We ran Boltzmann equation in the hybrid HSE06 on BiAlB2O6 in C2 and found that its relative weight of the Wigner coherence term in κ_lat at 300 K (BTE with the HSE06 hybrid functional) is 10.36 %, its HSE06 Boltzmann-transport lattice thermal conductivity anisotropy (highest/lowest direction) at 300 K is 3.32, its lattice thermal conductivity along the least conductive direction at 300 K (BTE, HSE06) is 1.18 W/m-K, its average frequency-normalised phonon broadening at 300 K at the HSE06 level is 4.4 % and its mean phonon thermal conductivity at 300 K from Boltzmann transport with the HSE06 hybrid functional is 2.17 W/m-K.
When Nb2SbO6F in Imma is calculated with G₀W₀@r2SCAN (with r2SCAN's spin-orbit coupling added), the smallest direct bandgap in single-shot GW (G₀W₀) with spin–orbit effects is 3.21 eV and the calculated Eg,dir − Eg (G0W0+SOC) is 0.05 eV.
When Fe6Ge2B in P-62m is calculated with r2SCAN meta-GGA, the mean atomic volume is 11.4 A^3/atom.
We ran r2SCAN meta-GGA on Lu3Sb5O12 in I-43m and found that its magnetization M is 0.00 μB/atom.
We ran r2SCAN meta-GGA on MnNa2Cl4 in Pbam and found that its largest atomic magnetic moment is 4.43 μB, its saturation magnetisation μ_0M_s is 0.00 T and its E(lowest non-FM order) − E(FM) is -2 meV per magnetic atom.
When Ti2Si2O7 in C2/m is calculated with r2SCANh, the calculated band gap is 2.39 eV.
When In2Ag6Mg in P42/mnm is calculated with r2SCAN meta-GGA, the calculated density is 9.02 g cm⁻³, the energy relative to competing phases is 15 meV per atom, the cohesive energy (E_coh) is 2.72 eV/atom and the density of states at the Fermi level is 0.27 per eV per atom.
We ran Boltzmann equation in r2SCAN on In2TeS4 in I4/m and found that its relative coherence contribution to the lattice thermal conductivity at 300 K (BTE, r2SCAN) is 3.00 %, its κL anisotropy (max/min) at 300 K from the r²SCAN phonon BTE is 1.20, its minimum over directions of the lattice thermal conductivity κl at 300 K from r2SCAN Boltzmann transport is 3.90 W/m-K, its mean relative spectral width of the phonon modes at 300 K from Boltzmann transport theory at the r²SCAN level is 3.11 %, its average lattice thermal conductivity at 300 K from the Boltzmann transport equation with r2SCAN is 4.16 W/m-K and its average lattice thermal conductivity at 300 K for a grain size of 20 nm (r2SCAN) is 1.54 W/m-K.
When CoCu2SiO5 in C2/m is calculated with r2SCAN+U, the calculated Kane energy parameter of the lowest vertical band-to-band transition is 0.04 eV, the calculated offset of the absorption edge above Eg is 0.23 eV, the birefringence value (Δn) at λ = 589 nm is 0.165 and the n(589 nm) is 2.23.
When InPtLu in P-62m is calculated with r2SCAN meta-GGA, the mean atomic volume is 20.8 A^3/atom.
When Pb4NaS5 in Immm is calculated with G₀W₀@r2SCAN, the band narrowing at EF from r2SCAN to G0W0 is -2 %, the occupied band width W_occ (G0W0 starting from r²SCAN) is 4.90 eV and the Fermi-level renormalisation factor Z from single-shot GW on r²SCAN is 0.67.
When YThN2 in R-3m is calculated with r2SCAN meta-GGA, the elastic shear modulus is 102 GPa and the Young's modulus is 254 GPa.
When Ba2GdNbO6 in I4/m is calculated with Meep, on r2SCAN with the gap of HSE06, the dense L/S contrast of the mask is 99.9 % and the mask's best-focus shift between two pitches is 11.4 nm.
We ran r2SCAN meta-GGA on L12 Pd3Pu and found that its largest atomic magnetic moment is 4.62 μB, its saturation magnetisation μ_0M_s is 0.00 T, its Fermi-level spin polarization magnitude is 0.00 % and its E(lowest non-FM order) − E(FM) is -43 meV per magnetic atom. In experiments on Pd3Pu (Pm-3m), the ordered moment is 0.8 μB (for Pu).
When a perovskite calcium manganate(010) slab in Pnma is calculated with r2SCAN+U+rVV10 (remark: may be polar), the surface energy is 1.67 J/m².
When GaZn3Y4 in Pmm2 (start: r²SCAN) is calculated with G₀W₀@r2SCAN, the inelastic lifetime τ of 2 eV electrons in the G0W0 approximation is 3.03 fs, the inelastic mean free path of electrons at 2 eV from one-shot GW is 1.3 nm, the hot-hole lifetime at 2 eV (G0W0) is 1.7 fs, the inelastic scattering length of holes at 2 eV in the G0W0 approximation is 0.9 nm and the inelastic mean free path of electrons at 5 eV from one-shot GW is 0.4 nm.
We ran strained cells' levels (r2SCAN, without spin-orbit coupling) on AgGaTeSe in I212121 and found that its deformation potential constant E1 for electrons is 5.5 eV.
We ran harmonic phonons in HSE06+D3 (as a correction to r2SCAN+rVV10's) on hafnium trisulphide (HfS3) in P21/m and found that its minimum Γ-point optical mode frequency with the HSE06 hybrid functional (imaginary modes negative) is 77 cm-1, its ω_max(Γ) (HSE06, no LO-TO splitting) is 551 cm-1, its lowest phonon frequency at cell-doubling wavevectors (HSE06, negative if imaginary) is 21 cm-1, its HSE06 most negative phonon frequency (0 if no imaginary modes) is 0 cm-1, its upper limit of the phonon spectrum calculated with HSE06 is 560 cm-1 and its average vibrational frequency calculated with the HSE06 hybrid functional is 241 cm-1. In the lab, it shows a highest zone-centre phonon of 525 cm⁻¹ (ZrSe3 type, Bu mode, S-S pair stretch, infrared transmission).
We ran HSE06 hybrid DFT on Y2SiI2 in R-3m and found that its calculated band gap is 0.48 eV.
When AgV2O6 in P-1 is calculated with r2SCAN with the gap of HSE06, with independent particles, the film extinction coefficient at 248 nm is 1.62 and the thin-film refractive index (n) at λ = 248 nm is 2.58.
We ran r2SCAN meta-GGA on Al3Ca3SbSi2O14 in P321 and found that its calculated density is 3.66 g cm⁻³, its energy relative to competing phases is 3 meV per atom and its cohesive energy (E_coh) is 6.07 eV/atom.
When tetratin triphosphide (Sn4P3) in R-3m is calculated with Eliashberg theory (on r2SCAN's linear response, with PBEsol's spin-orbit correction), the Sommerfeld constant from r2SCAN with any spin-orbit coupling correction included is 6.67 mJ/(mol K²), the Tc (anisotropic Eliashberg, r2SCAN, any SOC correction included) is 0.9 K, the electron-phonon coupling constant is 0.47, the Tc (isotropic Migdal–Eliashberg) is 0.8 K, the defect-free London length λL calculated with r2SCAN, including the spin-orbit correction if any is 51 nm and the ξ_clean (r²SCAN, incl. spin-orbit coupling correction, if any) is 985 nm.
When the (111) surface of LaCu2Sb2 in Cmcm is calculated with r2SCAN+rVV10, the surface energy is 1.03 J/m².
We ran Boltzmann equation in PBEsol on Ru2Sc7Te2 in Imm2 (temperature: 300) (remark: without scattering by electrons; metallic, and in good metals electrons carry most of the heat; the lattice part leaves out scattering by electrons, so may be too high) and found that its isotropic average of κph at T = 300 K from the Peierls-Boltzmann equation at the PBEsol level is 2.07 W/m-K, its PBEsol Boltzmann-transport lattice thermal conductivity κl along the lowest-κ direction at 300 K is 1.85 W/m-K and its ratio of κph in the most conductive direction to that in the least conductive (300 K, Boltzmann equation, PBEsol) is 1.26.